Calculated properties

r²SCAN gives GePb3C3Sn (No. 25) a density of electronic states g(E) within roughly 0.4 eV on either side of the Fermi level of 0.154 states/eV per atom. PBE predicts that Nb_{W} (site 2 of 2) in WN (No. 194) (1 out of 16) (remark: doubtful: the average over energy may be far from the value at the Fermi level itself, and can even change the other way) has a density of electronic states g(E) within roughly 0.4 eV on either side of the Fermi level of 0.342 states/eV per atom. optB88-vdW gives the (110) surface of NiCoGeSi (No. 99) (4.4 Å slab) an electron work function of 4.78 eV. optB86b-vdW gives AlZr3 (No. 194) (remark: doubtful: it includes the strain energy of another functional's geometry) an E_f of -0.30 eV atom⁻¹.